Simulation summary

Calculations on interstitial O near the interface of amorphous Al2O3 on amorphous InGaZn4O7 (0.1 Å into the amorphous Al2O3 from interface 1, bonded to 2 O at charge +2, bonded to 2 Al + 3 Zn at charge -2) with HISS (remark: one site in one model; includes a wider rearrangement of the stack; the defect moves or rebonds away from this site; not converged with the cell's size; the same calculation in HSE06 missed its lab check) yield a (0/-2) charge transition level above the VBM of amorphous InGaZn4O7 of 1.79 eV.

Calculations on interstitial O near the interface of amorphous HfO2 on amorphous InGaZn4O7 (1.0 Å into the amorphous InGaZn4O7 from interface 2, bonded to 2 O at charge +2, bonded to 2 Hf + 1 Zn at charge -2) with r2SCAN (remark: one site in one model; the glass itself may hold the carrier; includes a wider rearrangement of the stack; the defect moves or rebonds away from this site; not converged with the cell's size; its depth differs with its charge; the same calculation in HSE06 missed its lab check) yield a (0/-2) charge transition level above the VBM of amorphous InGaZn4O7 of 1.08 eV.